Simulation summary

* AcFePtO₆ (P312): r²SCAN+U shifted to the HSE06 gap n_o(589 nm) 2.85, index of refraction along c at a wavelength of 589 nm 2.14